First-principles data

HSE06 hybrid DFT run on PbPd₂Mn (#225), +1.2% equibiaxial strain in (001) finished: calculated band gap = 0.00 eV